DFT results

[HSE06 on r2SCAN geometries] amorphous InGaZnO₄, Ga atom (bonded to 5 O; 3.93 Å from the defect) at an O vacancy holding one H (charge +1; as H on metal; the missing O was bonded to 2 In and 2 Zn; nearest metals In at 2.0 Å, Zn at 2.2 Å, Zn at 2.2 Å, In at 2.6 Å and Zn at 3.2 Å) (remark: such values missed their lab check; a learned potential made the glass): quadrupole interaction constant C_Q of the ⁷¹Ga nucleus = 16.8 MHz